Simulation summary

RbTeF6 (R-3m, No. 166) / r²SCAN / mean Rb Bader volume: 25.8 Å3 / mean Te Bader volume: 10.4 Å3 / mean F Bader volume: 17.1 Å3
IrTi2CaO8 (Cmmm, No. 65) / r²SCAN / first-order pressure coefficient of the electronic gap: -0.9 meV/GPa / computed hydrostatic deformation potential of the gap (dE_g/dlnV): 0.18 eV / computed volume deformation potential of the minimum direct band gap: 0.24 eV / d ln M/d ln V: 0.13 / inverse volume compressibility: 192 GPa
MgHgSe2 (Pmn21) / r²SCAN+rVV10 / energy above hull (E_hull): 35 meV/atom / cohesive energy (E_coh): 2.82 eV/atom / calculated density: 5.79 g/cm³ / ΔH_f (incl. SOC): -0.834 eV/atom
GaCuTiSi (P4/nmm, No. 129) / r²SCAN / imaginary dielectric function ε_2 (interband only) at 0.5 eV: 54 / imaginary dielectric function ε_2 (interband only) at 0.75 eV: 46 / imaginary dielectric function ε_2 (interband only) at 1 eV: 29 / imaginary dielectric function ε_2 (interband only) at 1.25 eV: 19 / imaginary dielectric function ε_2 (interband only) at 1.5 eV: 18 / imaginary dielectric function ε_2 (interband only) at 2 eV: 16
ZnAu2Nb (P4/mmm, No. 123) / r²SCAN / shear modulus: 48.8 GPa / Young's modulus of elasticity: 133 GPa / negative ratio of transverse to axial strain: 0.36 / calculated density: 13.9 g/cm³ / inverse volume compressibility: 160 GPa / universal anisotropy factor A_U: 1.1
C12H15Cl2O4P (P21, No. 4) / HSE06 / computed minimum vertical gap between the valence and conduction bands: 5.16 eV / computed fundamental gap including spin–orbit effects: 5.14 eV
Zn3AuY (Cmcm, No. 63) / r²SCAN / spectral width of the hyperbolic regime: 0.00 eV / average imaginary part of the interband relative permittivity (800–2500 nm): 39
TaW2Mo (Immm) / r²SCAN / V_zz at the Mo nucleus: 2.46 ×10²¹ V/m² / η of the EFG at Mo: 0.16 / magnitude of e²qQ/h at the Mo site: 1.31 MHz / highest zero-field quadrupole resonance frequency of the Mo nuclei: 0.391 MHz